| compound | symmetry | method | remark | mixing enthalpy with respect to C2 ZnC4H4S4 and C2 ZnC4H4Se4 [meV per atom] |
|---|---|---|---|---|
| ZnC4H4Se3S | P1 | DFT-HSE06 | doubtful: it includes the strain energy of another functional's geometry | 1.44 |
| monoclinic ZnC4H4Se2S2 | C2 | r2SCAN+D3(BJ) | doubtful: it includes the strain energy of another functional's geometry | 2.49 |